First-principles data

PBEsol+DMFT run on VWC2 (Imm2) finished: largest screened d-shell local moment in the paramagnetic phase = 0.236 μ_B, largest instantaneous d-electron local moment = 1.745 μ_B, effective mass enhancement = 1.163
PBEsol+DMFT run on D03 Fe3Ga (#225), mercury substituting for gallium, 25% Hg finished: largest screened d-shell local moment in the paramagnetic phase = 2.336 μ_B, largest instantaneous d-electron local moment = 2.611 μ_B